Simulation summary

Within r²SCAN, YAuZn3 (P21/m) is found to have a d<sub>NN</sub>(Zn–Zn) of 2.61 Å, an Au–Zn nearest-neighbor distance of 2.65 Å and an Y–Au nearest-neighbor distance of 2.96 Å.
YbSeO<sub>4</sub> (Cmcm, #63) was studied in r²SCAN, where its Se–O nearest-neighbor distance equals 1.67 Å and its Yb–O nearest-neighbor distance equals 2.32 Å.
Within r²SCAN, Ni<sub>2</sub>YBaP<sub>2</sub> (P-3m1, #164) is found to have a Ni–P nearest-neighbor distance of 2.27 Å, an Y–P nearest-neighbor distance of 2.95 Å and a Ba–Ni nearest-neighbor distance of 3.31 Å.
NiPtCuIn (F-43m) was studied in r²SCAN, where its Ni–In nearest-neighbor distance equals 2.64 Å and its Pt–Cu nearest-neighbor distance equals 2.64 Å.
Within r²SCAN, Ta12O29(PO4) (C2) is found to have a P–O nearest-neighbor distance of 1.54 Å and a Ta–O nearest-neighbor distance of 1.81 Å.
Within r²SCAN, AlNi<sub>2</sub>MgY<sub>8</sub> (Imm2, #44) is found to have an Y–Ni nearest-neighbor distance of 2.79 Å, a d<sub>NN</sub>(Mg–Mg) of 2.97 Å, a Mg–Al nearest-neighbor distance of 2.99 Å, an Y–Al nearest-neighbor distance of 3.21 Å and an Y–Mg nearest-neighbor distance of 3.34 Å.
Within r²SCAN+rVV10, PuYRbBr6 (P-31c) is found to have an Y–Br nearest-neighbor distance of 2.81 Å, a Pu–Br nearest-neighbor distance of 2.99 Å and a Rb–Br nearest-neighbor distance of 3.36 Å.
Within r²SCAN, IrRh<sub>3</sub>La<sub>2</sub>Ge<sub>4</sub> (P-4m2, #115) is found to have a Rh–Ge nearest-neighbor distance of 2.46 Å, an Ir–Ge nearest-neighbor distance of 2.47 Å and a La–Ge nearest-neighbor distance of 3.25 Å.
Within r²SCAN, Zn<sub>2</sub>ZrSc (Cmcm, #63) is found to have a Sc–Zn nearest-neighbor distance of 2.86 Å and a Zr–Zn nearest-neighbor distance of 2.87 Å.
ZrAc<sub>2</sub>Tl<sub>2</sub>Se<sub>6</sub> (C2/m, #12) was studied in r²SCAN+rVV10, where its Zr–Se nearest-neighbor distance equals 2.73 Å, its Ac–Se nearest-neighbor distance equals 3.08 Å and its Tl–Se nearest-neighbor distance equals 3.21 Å.
Ba<sub>3</sub>Sb<sub>2</sub>Se<sub>7</sub> (C2/c, #15) was studied in r²SCAN+rVV10, where its d<sub>NN</sub>(Se–Se) equals 2.37 Å, its Sb–Se nearest-neighbor distance equals 2.54 Å and its Ba–Se nearest-neighbor distance equals 3.27 Å.
NbS<sub>2</sub> (Cmcm, #63) was studied in r²SCAN+rVV10, where its Nb–S nearest-neighbor distance equals 2.47 Å.
Within r²SCAN, MnFe3B4 (Pm) is found to have a d<sub>NN</sub>(B–B) of 1.78 Å, a Fe–B nearest-neighbor distance of 2.15 Å and a Mn–B nearest-neighbor distance of 2.16 Å.
Within r²SCAN, Rh<sub>4</sub>Mg<sub>3</sub>Th (R-3m, #166) is found to have a Mg–Rh nearest-neighbor distance of 2.63 Å and a Th–Rh nearest-neighbor distance of 2.75 Å.
Within r²SCAN+U, CrInCl<sub>2</sub>F (P4/mmm, #123) is found to have a Cr–F nearest-neighbor distance of 1.96 Å, a Cr–Cl nearest-neighbor distance of 2.61 Å and an In–Cl nearest-neighbor distance of 3.26 Å.
CoRh4 (R-3m) was studied in r²SCAN, where its Co–Rh nearest-neighbor distance equals 2.57 Å and its d<sub>NN</sub>(Rh–Rh) equals 2.67 Å.
Mo<sub>3</sub>TaB<sub>2</sub>C<sub>2</sub> (Amm2, #38) was studied in r²SCAN, where its d<sub>NN</sub>(B–B) equals 1.85 Å, its Mo–C nearest-neighbor distance equals 2.07 Å and its Ta–C nearest-neighbor distance equals 2.19 Å.
MnTl<sub>2</sub>GeSe<sub>4</sub> (I-42m, #121) was studied in r²SCAN+rVV10, where its Ge–Se nearest-neighbor distance equals 2.38 Å, its Mn–Se nearest-neighbor distance equals 2.57 Å and its d<sub>NN</sub>(Tl–Tl) equals 3.27 Å.
Within r²SCAN+U, LiNiPtO4 (Imma) is found to have a Ni–O nearest-neighbor distance of 1.92 Å, a Li–O nearest-neighbor distance of 1.94 Å and a Pt–O nearest-neighbor distance of 2.00 Å.
Within r²SCAN, Ra<sub>2</sub>LaC<sub>3</sub>O<sub>9</sub>F (P2<sub>1</sub>/m, #11) is found to have a C–O nearest-neighbor distance of 1.28 Å, a La–F nearest-neighbor distance of 2.44 Å, a Ra–O nearest-neighbor distance of 2.75 Å and a Ra–F nearest-neighbor distance of 2.80 Å.
CoKAsO<sub>4</sub> (R-3, #148) was studied in r²SCAN+U, where its As–O nearest-neighbor distance equals 1.67 Å, its Co–O nearest-neighbor distance equals 2.08 Å and its K–O nearest-neighbor distance equals 2.63 Å.
Within r²SCAN, Hf<sub>6</sub>C<sub>3</sub>O<sub>2</sub>N (C2/m, #12) is found to have a Hf–C nearest-neighbor distance of 2.22 Å, a Hf–N nearest-neighbor distance of 2.29 Å and a Hf–O nearest-neighbor distance of 2.36 Å.
TlIrS<sub>2</sub>O<sub>8</sub> (P-3, #147) was studied in r²SCAN, where its S–O nearest-neighbor distance equals 1.46 Å, its Ir–O nearest-neighbor distance equals 2.04 Å and its Tl–O nearest-neighbor distance equals 2.95 Å.
C<sub>18</sub>H<sub>10</sub>Cl<sub>2</sub>N<sub>2</sub>O (P-1, #2) was studied in r²SCAN+rVV10, where its C–H nearest-neighbor distance equals 1.08 Å, its C–N nearest-neighbor distance equals 1.15 Å, its C–O nearest-neighbor distance equals 1.22 Å, its d<sub>NN</sub>(C–C) equals 1.38 Å and its C–Cl nearest-neighbor distance equals 1.72 Å.